Computed values

As vacancy near the interface of pseudomorphic In0.5Al0.5As on In0.5Ga0.5As(001), In0.5Al0.5As side of interface 1, d = 2.2 Å, NN = 2 Al + 2 In
functional: DFT-r2SCAN
remark: one site in one model; one charge is only metastable; the defect moves or rebonds away from this site; includes a wider rearrangement of the stack; not converged with the cell's size; the same calculation in HSE06 missed its lab check
(-2/-3) charge transition level above the VBM of In0.5Ga0.5As: 0.87 eV

zb-AlN:Li,P with Li on 12.5% and P on 12.5% of cation sites, fully relaxed Al36Li6P6N48 supercell, one special quasi-random structure
functional: DFT-r2SCAN
remark: not checked against measurements
total energy difference with respect to the wurtzite phase: -91.5 meV per formula unit